{"compound": "α-quartz SiO2", "space_group": "P3221", "system": "F on O's site next to P on Si's site, charge -1, spin 1/2, about C1 symmetry, nucleus: P with 3 O at 1.62 to 1.74 Å and 1 Si at 2.47 Å, part of the defect and with the most spin", "method": "DFT-HSE06", "remark": "this charge is never the stable one; the isotropic part lacks core polarization", "isotropic ³¹P hyperfine coupling a [MHz]": 818, "axial ³¹P hyperfine coupling b (A∥ = a + 2b) [MHz]": 122}
{"compound": "beta-Si3N4", "space_group": "P63/m", "system": "P on Si's site next to a vacancy of N, charge +1, spin 1/2, on the N site with 3 Si at a mean 1.74 Å, about C1 symmetry, nucleus: P with 3 N at 1.68 Å, part of the defect and with the most spin", "method": "r²SCAN on HSE06 geometries", "remark": "this charge is never the stable one; the isotropic part lacks core polarization", "isotropic ³¹P hyperfine coupling a [MHz]": 1702, "axial ³¹P hyperfine coupling b (A∥ = a + 2b) [MHz]": 109}
{"compound": "zinc-blende GaP", "space_group": "F-43m", "system": "vacancy of Ga next to a vacancy of P, charge +1, spin 1/2, about Cs symmetry, nucleus: P with 4 Ga at 2.36 to 2.38 Å, 3.86 Å from the atom with the most spin, mean of 2 alike", "method": "DD-PBE0 on HSE06 geometries", "remark": "the isotropic part lacks core polarization", "isotropic ³¹P hyperfine coupling a [MHz]": 28.1, "axial ³¹P hyperfine coupling b (A∥ = a + 2b) [MHz]": 18.0}
{"compound": "InP", "system": "point defect V(P), charge 0, spin 1/2, about D2d symmetry, nucleus: P with 4 In at 2.55 to 2.57 Å, 2.57 Å from the atom with the most spin, mean of 8 alike", "method": "r²SCAN on HSE06 geometries", "remark": "this charge is never the stable one; a mean over unlike nuclei or directions; the isotropic part lacks core polarization", "isotropic ³¹P hyperfine coupling a [MHz]": 86.8, "axial ³¹P hyperfine coupling b (A∥ = a + 2b) [MHz]": 12.7}